DFT results

Ru (P63/mmc), free-standing 0.64 nm diameter [0001] nanowire, 10 atoms per repeat
functional: RPBE on rescaled r2SCAN geometries
density of states at the Fermi level: 1.31 states/(eV atom)

RhAl (Pm-3m), randomly placed interstitial C atoms, 11.8 per 100 lattice sites
functional: r2SCAN on PBEsol geometries
remark: a cell changed shape, which a film might not allow; not fully relaxed
density of states at the Fermi level: 0.32 states/(eV atom)

Os (P63/mmc), free-standing 0.22 nm thick (0001) film, 1 atomic layer
functional: PBEsol on rescaled r2SCAN geometries
remark: the relaxation wasn't fully converged; functionals differ widely on its moments
density of states at the Fermi level: 1.84 states/(eV atom)

MoSi2 (I4/mmm), randomly placed Mo vacancies, 12.2 per 100 lattice sites, or 37% of the Mo sites
functional: LDA on PBEsol geometries
remark: many defects may have changed form on relaxing
density of states at the Fermi level: 0.24 states/(eV atom)

MoP (No. 187), freestanding (0001) thin film (t = 0.48 nm), 3-layer slab, Mo-terminated on both sides
functional: RPBE on rescaled r2SCAN geometries
density of states at the Fermi level: 0.890 states/(eV atom)

HfN (No. 225), random substitution of nitrogen by chlorine, 2.9 defects per 100 lattice sites, i.e. 6% of the N sublattice
functional: r2SCAN on PBEsol geometries
density of states at the Fermi level: 0.31 states/(eV atom)

TiSi2 (No. 70), random substitution of silicon by boron, 2.9 defects per 100 lattice sites, i.e. 4% of the Si sublattice
functional: PBEsol
density of states at the Fermi level: 0.40 states/(eV atom)

Ta2N (P-3m1), randomly placed Cl atoms on N sites, 12.1 per 100 lattice sites, or 36% of the N sites
functional: LDA on PBEsol geometries
remark: the lattice partly rebuilt itself on relaxing; a cell changed shape, which a film might not allow; not fully relaxed
density of states at the Fermi level: 0.52 states/(eV atom)